DFT results

According to DFT-PBE, WTaO$_4$ [P$\bar{4}$2$_1$m] (constrained to the WIrO$_4$ lattice) has a theoretical VBM–CBM gap of 0.0 eV. At the DFT-PBE level, an ultrathin sheet of indium monochloride shows a theoretical VBM–CBM gap of 2.8 eV.